First-principles data

Q: What does transition-state theory on optB88-vdW//r2SCAN+rVV10 (no better than guessing on published processes) give for the initial uptake of tricarbonyl(trimethylenemethane)ruthenium after the inhibitor acetylacetone (enol) (100 Pa; a layer with a one-molecule gap in each cell wherever it stays) on bare Ru(0001) versus amorphous HfO2 with 6.7 OH per nm² (precursor at 10 Pa) (remark: r2SCAN+rVV10 missed its lab check on sticking probabilities; first steps on ideal surfaces, not a film's selectivity; one patch of a glass that a learned potential made; the limits are for a further step that takes 1 s or no time; this approach missed its lab check on selectivity; uptake on HfO2 may be too high; uptake on Ru(0001) is rough)?
A: The lower limit of log_10[R_uptake(Ru(0001))/R_uptake(HfO₂)] at 150 °C is 20.3, the lower limit of log_10[R_uptake(Ru(0001))/R_uptake(HfO₂)] at 250 °C is 17.1, the upper bound for the uptake rate on Ru(0001) relative to that on HfO₂, as log10, at 150 °C is 22.2 and the upper bound for the uptake rate on Ru(0001) relative to that on HfO₂, as log10, at 250 °C is 18.3.